Simulation summary

Within PBE0-D3(BJ)/SMD//B3LYP-D4, H₃PO₄-induced splitting of Si(OSiH₃)F₂-OSiH₃ (SiO₂ model cluster) at its Si–O bond under aqueous conditions (1 further explicit water, 1 mol/L etchant, associative path other than the lowest one found) (remark: this method missed its lab check) is found to have a Gibbs free energy of activation ΔG‡ at 25 °C for the greatest climb from the reactants or any previously reached minimum of 65.0 kJ mol⁻¹.